Computed values

| Compound | System | Functional | Remark | Result |
|---|---|---|---|---|
| cleavage of the Si–Si bond in the Si cluster model SiH2(SiH3)-SiH3 by aqueous F⁻ | extra explicit waters: 2, etchant: 1 M, mechanism: associative | ωB97M-V/SMD//B3LYP-D4 | this method missed its lab check; no saddle was found, so a constrained structure stands in for it | electronic energy of the second transition state relative to the separated reactants (Si-Si breaks) 36.5 kJ/mol |
| the aqueous cleavage of the Nb-N bond of NbO(OH)2-NHNbO(OH)2 (a cluster model of the oxidised surface of a nitride of Nb) by HCl | 3 further explicit waters, etchant at 1 mol/L, its parts already together, a path on which the metal first binds the new group | ωB97M-V/SMD//B3LYP-D4 | this method missed its lab check; includes the metal's uptake of water; the metal may hold too few waters; forms with a further bridge, which can be much lower, were left out | electronic energy of the second transition state relative to the separated reactants (Nb-N breaks and H transfer) -140.0 kJ/mol |
| Si–O bond rupture in SiF3-OH on reaction with H3PO4 in aqueous medium | extra explicit waters: 3, etchant: 1 M, mechanism: associative | ωB97M-V/SMD//B3LYP-D4 | this method missed its lab check | electronic energy of the second transition state relative to the separated reactants (H transfer) -34.7 kJ/mol; electronic energy of the product complex relative to the separated reactants -24.0 kJ/mol |
| F⁻-mediated splitting of SnF3-OSn(OH)3 (SnO2 model cluster) at its Sn–O bond under aqueous conditions | 3 added explicit waters, c(etchant) = 1 mol/L, via initial addition of the new group to the metal | ωB97M-V/SMD//B3LYP-D4 | this method missed its lab check; no saddle was found, so a constrained structure stands in for it; includes the metal's uptake of water; the metal may hold too few waters; forms with a further bridge, which can be much lower, were left out | electronic energy of the second transition state relative to the separated reactants (Sn-O breaks) -213.1 kJ/mol |
| the aqueous cleavage of the In-O bond of In(OH)2(H2O)-OIn(OH)2(H2O) (a cluster model of In2O3) by HF with H3O⁺ | 3 further explicit waters, etchant at 1 mol/L, its parts already together, a path on which the metal first binds the new group | ωB97M-V/SMD//B3LYP-D4 | this method missed its lab check; includes the metal's uptake of water; the metal may hold too few waters; forms with a further bridge, which can be much lower, were left out | electronic energy of the second transition state relative to the separated reactants (2 H transfers) -170.9 kJ/mol; electronic energy of the second intermediate relative to the separated reactants (with the bond whole and a new group other than water on the metal) -184.0 kJ/mol; electronic energy of the third transition state relative to the separated reactants (In-O breaks) -176.2 kJ/mol |
| acid hydrolysis of the Si–C bond in the low-k organosilicate cluster model Si(CH3)(OH)2-CH3 by aqueous H3O⁺ | 3 additional explicit water molecules, 1 M etchant, dissociative pathway | ωB97M-V/SMD//B3LYP-D4 | this method missed its lab check; no saddle was found, so a constrained structure stands in for it; probably too high, as the hydronium must stay beside the bond | electronic energy of the second transition state relative to the separated reactants (Si-O forms) 72.9 kJ/mol |